DFT results

crystal & case & functional & mean length of the stretching bonds [Å] \\
\hline
low-cristobalite SiO$_{2}$(101) (single-silanol coverage: 4.9 nm⁻²) & band of the Si-O stretch of OH bonded to Si (mixed with the motion of the slab's own bonds; bend of OH bonded to Si; the higher in wavenumber of 2 such; 2 modes per cell) at the reacting site before the step O-MoCl4* + SiH4 → O-MoHCl3* + SiH3Cl (earlier: MoCl5 binds at O-H and loses Cl as HCl), cell covering 1.6 square nanometres & DFT-PBEsol & 1.633 \\